rock salt zirconium(IV) carbide in #225, (001) face, d_slab = 7.1 Å by LDA → WF 4.16 eV [observed: ZrC (Fm-3m): work function = 3.8 eV]
NaPt3B in #191, neutral vacancy on the B sublattice, calculated in a cell of 30 atoms by PBEsol → density of electronic states g(E) within roughly 0.4 eV on either side of the Fermi level 0.354 states/eV per atom